{"formula": "a regular Sn-Al bond near the interface of amorphous Al2O3 on SnO(001)", "case": "0.7 Å into the SnO from interface 1", "xc": "HISS", "remark": "one site in one model; shallow levels aren't counted", "q (E_VBM ≤ EF ≤ E_CBM, SnO) [e]": 0.00}